Computed values

crystal, space group, theory, C44 [GPa], ν_VRH, polycrystalline longitudinal sound velocity [km/s], vt (polycrystal) [km/s], Debye temperature (elastic) [K]
LiCdSBr, P3m1, PET-OMat-S (machine-learned potential), 8.97, 0.345, 3.589, 1.745, 196.5
HgZn2SSe2, P3m1, PBEsol+D3, 11.97, 0.382, 3.789, 1.658, 195.4
CaMg₂La, Fm-3m, r²SCAN, 31.09, 0.240, 4.354, 2.545, 266.4
ScPt₂Zn, I4/mmm, PET-MAD-S 1.6 (machine-learned potential), 71.37, 0.333, 4.262, 2.132, 284.5